Calculated properties

a (100)-oriented Ru5Ni surface (Pmn21, no. 31) (8.1 Å film) was studied in PET-OMat-S (machine-learned potential), where its surface energy equals 2.95 J/m².

a (0001)-oriented hexagonal gadolinium sesquioxide surface (11.7 Å film) was studied in LDA+U, where its magnetic moment equals 2.80 μB per atom.

Within LDA, a neutral vacant Sc site (Va_Sc) in ThSc3As4 (Pm-3m, no. 221) (32-atom cell, from the pure elements) (remark: doubtful: it includes the strain energy of another functional's geometry) is found to have a formation energy of 4.16 eV.

Within PBE, HfPtGe2 (Pmn21, no. 31) is found to have a volume of 18.3 Å³ per atom.